formula  case  theory  remark  result
the reaction CH3OH* → CH2OH* + H* on Rh(100)  -  harmonic transition-state theory on optB88-vdW//rev-vdW-DF2  the same calculation in rev-vdW-DF2 missed its lab check on barriers  log10 of the forward rate constant in s⁻¹ (200 °C) 7.0; log10 of the forward rate constant in s⁻¹ (300 °C) 7.8; log10 of the forward rate constant in s⁻¹ (400 °C) 8.4; log10 of the backward rate constant in s⁻¹ (300 °C, per site at unit coverages) 6.2; log10 of the reaction probability per collision from the gas (300 °C) -2.2
the reaction MoO2Br2* → MoO2Br* + Br* on Mo(321) precovered with 12.6 NH per nm²  1.11 nm² cell  harmonic transition-state theory on RPBE//rev-vdW-DF2  it may split as it lands; a ligand has nearly left the adsorbed molecule; may be too fast, as any rise to the separated fragments isn't counted  log10 of the forward rate constant in s⁻¹ (200 °C) 12.4; log10 of the forward rate constant in s⁻¹ (300 °C) 12.4; log10 of the forward rate constant in s⁻¹ (400 °C) 12.4
SiCl3I* → SiCl3* + I* on the Ni/Si-terminated NiSi(010) surface (lattice parameters b < a < c)  -  harmonic transition-state theory on rev-vdW-DF2  this method missed its lab check on barriers  log10 of the forward rate constant in s⁻¹ (200 °C) 9.5; log10 of the forward rate constant in s⁻¹ (300 °C) 10.0; log10 of the forward rate constant in s⁻¹ (400 °C) 10.4; log10 of the backward rate constant in s⁻¹ (300 °C, per site at unit coverages) -2.6; log10 of the reaction probability per collision from the gas (300 °C) -1.6
dissociation of adsorbed Al(CH2CHCH2)I into adsorbed AlI and CH2CHCH2 on the Al-terminated Ni2Al3(10-11) surface  -  harmonic transition-state theory on optB88-vdW//rev-vdW-DF2  the same calculation in rev-vdW-DF2 missed its lab check on barriers  log10 of the forward rate constant in s⁻¹ (200 °C) 5.4; log10 of the forward rate constant in s⁻¹ (300 °C) 6.8; log10 of the forward rate constant in s⁻¹ (400 °C) 7.9; log10 of the backward rate constant in s⁻¹ (300 °C, per site at unit coverages) 4.4
(CH3)2NNH2(ads) → CH3N(CH2)NH2(ads) + H(ads) on Ru(0001) at a CH3 precoverage of 5.9 nm⁻²  A = 1.02 nm²  harmonic transition-state theory on rev-vdW-DF2  this method missed its lab check on clean surfaces' barriers; may be too fast, as any rise to the separated fragments isn't counted  log10 of the forward rate constant in s⁻¹ (200 °C) 7.9; log10 of the forward rate constant in s⁻¹ (300 °C) 8.5; log10 of the forward rate constant in s⁻¹ (400 °C) 9.0
reaction Al(hfac)Cl* → Al(hfac)* + Cl* on Al/Cu-terminated θ-CuAl2(101)  hfac: hexafluoroacetylacetonate  harmonic transition-state theory on RPBE//rev-vdW-DF2  -  log10 of the forward rate constant in s⁻¹ (200 °C) 7.9; log10 of the forward rate constant in s⁻¹ (300 °C) 8.7; log10 of the forward rate constant in s⁻¹ (400 °C) 9.4; log10 of the backward rate constant in s⁻¹ (300 °C, per site at unit coverages) 10.9
elementary step Ir(hfac)(CO)2* → Ir(CF3C(O)CC(CF3)O)(CO)2* + H* on CH3-precovered Ir(111) (6.2 CH3/nm²)  1.61 nm² cell, hfac: hexafluoroacetylacetonate  harmonic transition-state theory on RPBE//rev-vdW-DF2  the barrier may be too high, as the path starts above the reactants' lowest state; may be too fast, as any rise to the separated fragments isn't counted; the reactant is unbound in this method, so this means little  log10 of the forward rate constant in s⁻¹ (200 °C) -27.7; log10 of the forward rate constant in s⁻¹ (300 °C) -20.8; log10 of the forward rate constant in s⁻¹ (400 °C) -15.9
elementary step Co(Me-amd)(ads) → Co(ads) + Me-amd(ads) on Co(0001)  Me-amd: N,N'-dimethylacetamidinate  harmonic transition-state theory on RPBE//rev-vdW-DF2  the saddle has no imaginary mode on a rigid slab  log10 of the forward rate constant in s⁻¹ (200 °C) 11.2; log10 of the forward rate constant in s⁻¹ (300 °C) 11.5; log10 of the forward rate constant in s⁻¹ (400 °C) 11.7; log10 of the backward rate constant in s⁻¹ (300 °C, per site at unit coverages) 11.0
decomposition of adsorbed Ti(C6H6)2(NH3) to adsorbed Ti(C6H6)(NH3) and adsorbed C6H6 on N/Ti-terminated TiN(100)  -  harmonic transition-state theory on RPBE//rev-vdW-DF2  the path may rise further; only an estimate, as no saddle converged  log10 of the forward rate constant in s⁻¹ (200 °C) 3.4; log10 of the forward rate constant in s⁻¹ (300 °C) 5.0; log10 of the forward rate constant in s⁻¹ (400 °C) 6.1; log10 of the backward rate constant in s⁻¹ (300 °C, per site at unit coverages) 2.1
the reaction HCHO* → CH2* + O* on Co/Si-terminated CoSi2(110)  -  harmonic transition-state theory on rev-vdW-DF2  this method missed its lab check on barriers  log10 of the forward rate constant in s⁻¹ (200 °C) 6.8; log10 of the forward rate constant in s⁻¹ (300 °C) 7.9; log10 of the forward rate constant in s⁻¹ (400 °C) 8.6; log10 of the backward rate constant in s⁻¹ (300 °C, per site at unit coverages) -3.9; log10 of the reaction probability per collision from the gas (300 °C) 0.0
the reaction CHCCHCHCHC* → CCHCHCHCC* + H* on Al/Ru-terminated RuAl(110)  -  harmonic transition-state theory on rev-vdW-DF2  this method missed its lab check on barriers  log10 of the forward rate constant in s⁻¹ (200 °C) 4.9; log10 of the forward rate constant in s⁻¹ (300 °C) 6.5; log10 of the forward rate constant in s⁻¹ (400 °C) 7.6; log10 of the backward rate constant in s⁻¹ (300 °C, per site at unit coverages) 7.1
surface step Si2H6* + F* → SiH3SiH2* + HF* on the Mo/Si-terminated (110) surface of tetragonal MoSi2  -  harmonic transition-state theory on rev-vdW-DF2  this method missed its lab check on barriers; an adsorbate has partly split  log10 of the forward rate constant in s⁻¹ (200 °C, per site at unit coverages) 3.0; log10 of the forward rate constant in s⁻¹ (300 °C, per site at unit coverages) 4.7; log10 of the forward rate constant in s⁻¹ (400 °C, per site at unit coverages) 5.9; log10 of the backward rate constant in s⁻¹ (300 °C, per site at unit coverages) 9.9